PhSH adsorbed on hydroxylated α-Al2O3(0001), with 15.3 bridging OH per nm², coverage 0.73 per nm², intact
functional: HSE06-D3//r²SCAN+rVV10
remark: not checked against measurements
adsorption energy (negative if bound): -0.90 eV

SiO2(101) (α-cristobalite, single SiOH: 4.9 nm⁻²), O atom (in a molecule with no bond to the surface; bonded to H and C; donating an H bond to O) of intact adsorbed CF3COOH, coverage = 0.61/nm2
functional: r²SCAN on r²SCAN+rVV10 geometries
net Bader charge of the oxygen atom in the ground state: -1.22 e
Bader charge on core-ionised O, counting the hole's positive charge: -0.74 e
number of electrons gained by the adsorbate on core-hole formation from Bader analysis, which overestimates the charge transfer: 0.11

La on Zr's site in a stack of monoclinic ZrO2(010) between TiN(001) electrodes with 5.5 more O per nm², in m-ZrO2, 8.5 Å from the outermost atomic plane of the electrode at interface 1, coordinated by 7 O, 9.2×10¹³ cm⁻²
functional: LAK
remark: one site in one model
equilibrium defect charge state at the electrode's Fermi level: -1 e
defect-induced gain in Bader electrons of the electrode: -0.35
q_B(La), the net Bader charge: 2.17 e

3-atom In cluster adsorbed on H-passivated Si(100)-2×1, one H bonded to every dimer atom, lowest-energy geometry found, no chemical reaction with the support
functional: r²SCAN+rVV10
remark: this method missed its lab check; rests on an intact structure that is metastable against reacting with the surface; the flat form isn't level
−E_form per atom of the adsorbed cluster, relative to isolated adatoms (positive = stable): 0.42 eV
reaction energy for cluster(N) → cluster(N−1) + isolated adatom, all adsorbed: 0.70 eV
binding energy per atom relative to free atoms (positive = bound): 1.51 eV

polar Pca2₁ phase of ZrO2 with 6.25 cat.% Sc and compensating vacancies on 1.56% of O sites, film orientation (111), biaxial strain +1%, alloy model: one Zr30Sc2O63 SQS, domain state: single, tensor axes: 1 = long axis, 3 = P direction from the fluorite reference
functional: r²SCAN
remark: not checked against measurements
elastic stiffness coefficient c11 (Voigt notation): 309 GPa
elastic stiffness coefficient c22 (Voigt notation): 371 GPa
elastic stiffness coefficient c33 (Voigt notation): 376 GPa
elastic stiffness coefficient c23 (Voigt notation): 120 GPa
elastic stiffness coefficient c13 (Voigt notation): 88 GPa
elastic stiffness coefficient c12 (Voigt notation): 117 GPa

CH3CHCHC(CH3)O(ads) → CH3CCHC(CH3)O(ads) + H(ads) on Si-terminated CoSi2(111)
functional: optB88-vdW//rev-vdW-DF2
remark: the same calculation in rev-vdW-DF2 missed its lab check
activation barrier relative to the adsorbed reactant: 0.54 eV
E_TS − E(gas-phase reactant): -1.06 eV

gaseous Fe(CO)4(SMe2), name: tetracarbonyl(dimethyl sulfide)iron
functional: ωB97M-V//ωB97X-D3(BJ)
energy change of the cation on relaxation from the neutral geometry: -0.85 eV

the bcc Mo(110) / Mo-terminated W5Si3-type Mo5Si3(110) junction, listed from the bottom up, matched at 18:4 surface cells, strained by up to 1.8%, each crystal's close-packed rows turned from the last one's by 7°
functional: LAK + Landauer transport
remark: the same calculation in r2SCAN missed its lab check on sharp joins of pure metals; an idealized interface
area-specific resistance: 2.78 fΩ m²
mean electron reflectance for upward incidence from the lower Mo: 78.4 %
mean electron reflection probability, upper Mo5Si3 side: 50.7 %
Landauer conductance per unit cross-sectional area: 0.2324 ×10¹⁵ S/m²

Si-terminated NbSi2(10-12) with one Nb atom 4.1 Å below the surface replaced by Mo
functional: rev-vdW-DF2
remark: this method missed its lab check on pure metals
ΔE_sub (Mo from Mo(s), Nb to Nb(s)): 0.35 eV

Ru(0001) slab with H adatoms in threefold fcc sites at full monolayer coverage, F atom (bonded to Ru of the surface) of adsorbed atomic F, coverage = 0.99/nm2
functional: r²SCAN ΔSCF on r²SCAN+rVV10 geometries
remark: its lab check passed, but had no case like this; at best metastable, as a reacted form is lower
BE(F 1s) relative to the Fermi edge with single-line experimental calibration: 681.37 eV

a single Cu adatom on one layer of pseudomorphic Nb on W(110)
functional: RPBE
remark: not checked against measurements; the added element's arrangement is assumed
lowest hopping diffusion barrier: 0.213 eV

a-TiO2 (4.1 OH/nm²), reaction O-H* + hexyne → O-(hexyne·H)* (hexyne = 3-hexyne), cell footprint 1.46 nm², gas pressure set to 10 Pa
functional: transition-state theory on rev-vdW-DF2//r²SCAN+rVV10
remark: this method missed its lab check on sticking probabilities; one patch of a glass that a learned potential made; the product can fall back, so it assumes a further step that takes 1 s; the saddle may be that of another motion
base-10 logarithm of the per-site net rate in s⁻¹ at 150 °C, assuming no competing reactions: -3.0
base-10 logarithm of the per-site net rate in s⁻¹ at 250 °C, assuming no competing reactions: -5.1
base-10 logarithm of the per-site net rate in s⁻¹ at 350 °C, assuming no competing reactions: -6.7
base-10 logarithm of the per-site net rate in s⁻¹ at 450 °C, assuming no competing reactions: -7.9

MeOH adsorbed on aminated monoclinic HfO2(001), with 3.8 bridging NH2 and 3.8 bridging OH per nm², molecular adsorption, coverage 0.95 nm⁻²
functional: r²SCAN+rVV10
remark: the surface is metastable, as it has a lower form
shortest adsorbate–surface O–Hf distance: 2.39 angstrom
H-bond distance (shortest), adsorbate O-H donor, H···O acceptor: 1.82 angstrom
largest O-H bond length change, adsorbed minus free molecule: 0.028 angstrom
largest C-O bond length change, adsorbed minus free molecule: 0.007 angstrom
largest C-H bond length change, adsorbed minus free molecule: -0.007 angstrom

4H-SiC in P63mc, Ge on Si's site next to interstitial H, 4H polytype, charge 0, spin 1/2, on the quasi-cubic site of Si, about Cs symmetry, nucleus: C with 3 Si at 1.87 to 1.90 Å, 1 Ge at 1.96 Å and 1 H at 2.11 Å, 2.11 Å from the atom with the most spin, mean of 2 alike
functional: HSE
remark: this charge is never the stable one
smallest-magnitude principal value of the ¹³C hyperfine tensor: 17.3 MHz
principal ¹³C hyperfine coupling constant of intermediate magnitude: 17.3 MHz
¹³C hyperfine principal value A_zz (largest in magnitude): 28.8 MHz
part of the ¹³C hyperfine constant a_iso due to core-electron spin polarization: -2.96 MHz

elementary step cyclo[C(CHCH2)CHCHCHCH]* → cyclo[C(CHCH)CHCHCHCH]* + H* on the Ir(211) surface
functional: rev-vdW-DF2
remark: this method missed its lab check
activation barrier relative to the adsorbed reactant: 0.68 eV

gas-phase electron-impact dissociative ionization TiH3(SH) + e⁻ → H⁺ + TiH2(SH) + 2e⁻
functional: ωB97M-V//ωB97X-D3(BJ)
remark: not checked against measurements
thermodynamic energy threshold E_thr at 0 K: 15.69 eV

N impurity at the Σ9 (114)[1-10] symmetric tilt grain boundary in face-centered cubic Rh, 1.23 nm² per solute atom
functional: r²SCAN
remark: not checked against measurements; the host has moments that may be an artifact; the fracture surfaces are metastable
free surface segregation energy E_seg (bulk Rh interstitial reference, most stable site on either fracture surface, exothermic negative): -2.49 eV

non-crystalline In-Ga oxide of metal composition In:Ga = 1:5, 60 Ga atoms, pristine, quenched model 2
functional: r²SCAN with semicore states
remark: such values missed their lab check; a learned potential made the glass
mean absolute C_Q(⁷¹Ga) (all sites): 17.5 MHz
⁷¹Ga QCC C_Q (mean magnitude over the 34 atoms with oxygen coordination number 4): 17.2 MHz
⁷¹Ga QCC C_Q (mean magnitude over the 20 atoms with oxygen coordination number 5): 19.4 MHz
⁷¹Ga QCC C_Q (mean magnitude over the 6 atoms with oxygen coordination number 6): 12.6 MHz

the reaction CH3CH(CH3)NCHCH* → CH3C(CH3)NCHCH* + H* on Si-terminated NiSi2(111)
functional: rev-vdW-DF2
remark: this method missed its lab check
activation barrier relative to the adsorbed reactant: 1.40 eV

gaseous V(O)H2⁺, triplet, rearranged, cation of: dihydridooxovanadium
functional: PBE0-D3(BJ)//ωB97X-D3(BJ)
remark: the singlet is spin-contaminated, so the true gap is probably about twice this
singlet–triplet splitting ΔE_ST (singlet minus triplet, no ZPE): 0.33 eV

oxygen interstitial defect in a-In-Zn-O, In/Zn = 1/3, at a site where it rests at charge 0 as a peroxide ion, with O bonded to Zn at 1.98 Å, In at 2.18 Å, and O bonded to Zn at 1.94 Å, Zn at 2.08 Å, In at 2.27 Å
functional: DD-PBE0
remark: a learned potential made the glass; not checked against measurements, and a related check on crystals missed; a single hole may be bound too weakly; one site in one model; includes a lasting rearrangement of the glass
(0/-) CTL below the CBM: 0.59 eV
(0/-) CTL above the VBM: 2.19 eV

the reaction Al(CH3CH(CH2)CH3)2* → Al(CH3CH(CH2)CH3)* + CH3CH(CH2)CH3* on Al/Ni-terminated NiAl(110)
functional: r²SCAN+rVV10//rev-vdW-DF2
remark: this method puts whole depositions too far uphill
reaction energy with each species adsorbed separately: 0.24 eV

SiBr2Cl* → SiBrCl* + Br* on the Si-terminated tetragonal WSi2(112) surface
functional: r²SCAN+rVV10//rev-vdW-DF2
remark: the same calculation in rev-vdW-DF2 missed its lab check
activation barrier relative to the adsorbed reactant: 0.14 eV

a-Ta2O5 (4.7 OH/nm²), reaction O-H* + HfCl4 → O-HfCl3* + HCl at a full inhibitor layer of (dimethylamino)trimethylsilane (bound by SiMe3(NMe2) + H* → SiC3H9* + C2H7N; 3.9 per nm²), less one molecule per cell,, cell footprint 1.27 nm², gas pressure set to 10 Pa
functional: transition-state theory on rev-vdW-DF2//r²SCAN+rVV10
remark: not checked against measurements; one patch of a glass that a learned potential made; the slab has a lower form; with estimated vibrations
base-10 logarithm of the per-site net rate in s⁻¹ at 150 °C, assuming no competing reactions: -4.3
base-10 logarithm of the per-site net rate in s⁻¹ at 250 °C, assuming no competing reactions: -3.6
base-10 logarithm of the per-site net rate in s⁻¹ at 350 °C, assuming no competing reactions: -3.1

the gas-phase dissociation SF2Br → SF2 + Br
functional: ωB97M-V//ωB97X-D3(BJ)
remark: not checked against measurements
bond strength (BDE, 0 K): 0.44 eV

amorphous In-Ga-Zn-O (In:Ga:Zn = 1:3:2), O atom (neighbours Ga at 1.85 Å (which has 4 O), Ga at 1.93 Å (4 O), Ga at 2.05 Å (5 O)), pristine, quenched model 2
functional: LAK ΔSCF on r²SCAN geometries
remark: not checked against measurements; a learned potential made the glass
XPS chemical shift ΔE_b of the O 1s level relative to its mean in the defect-free film: 0.46 eV

pristine AlN(10-10), F atom (bonded to Al of the surface) of reacted CF2 (split into CF (on Al and N) and F (on Al)), coverage = 1.08/nm2
functional: HSE06 ΔSCF on r²SCAN+rVV10 geometries
remark: its lab check passed, but had no case like this; other products may be lower
F 1s XPS binding energy referred to the vacuum level of the surface before adsorption and calibrated to a single measured peak: 689.00 eV

gas-phase electron-impact dissociative ionization PH2(SH) + e⁻ → H⁺ + PH(SH) + 2e⁻
functional: B2GP-PLYP-D3(BJ)//ωB97X-D3(BJ)
remark: not checked against measurements
thermodynamic energy threshold E_thr at 0 K: 16.67 eV

Al_Hf substitutional defect in the TiN(001)/m-HfO2(010)/TiN(001) heterostructure, in m-HfO2, 3.3 Å from the outermost atomic plane of the electrode at interface 1, coordinated by 7 O, 9.4×10¹³ cm⁻²
functional: r²SCAN
remark: one site in one model
defect-induced gain in Bader electrons of the electrode: -0.50
shortest bond length of the Al atom, to O: 1.77 angstrom
q_B(Al), the net Bader charge: 2.59 e

adatom of ruthenium on the Os2Al3-type Ru2Al3(112) surface terminated by both Al and Ru atoms, unreconstructed surface, lowest-energy termination
functional: r²SCAN
remark: not checked against measurements; uses lower magnetic states in which it wasn't relaxed; this ideal face wouldn't be stable in equilibrium
effective formation energy (stoichiometric bulk reference, 300 °C): 1.05 eV

amorphous In-Ga-Zn-O (In:Ga:Zn = 2:1:3), O atom (bonded to 1 In, 1 Ga and 1 Zn; 2.57 Å from the defect) at interstitial H (charge -1; as H on metal; nearest metals Ga at 1.7 Å, Zn at 2.0 Å, Zn at 2.4 Å, Zn at 2.8 Å and Zn at 3.2 Å)
functional: HSE06 on r²SCAN geometries
remark: such values missed their lab check; a learned potential made the glass; usually not the lowest form at this charge
¹⁷O quadrupolar coupling constant C_Q: 3.95 MHz

reaction Ir(PF3)2(g) + e⁻ → Ir(PF3)(g) + PF3⁻(g)
functional: PBE0-D3(BJ)//ωB97X-D3(BJ)
remark: not checked against measurements
thermodynamic energy threshold E_thr at 0 K: 1.85 eV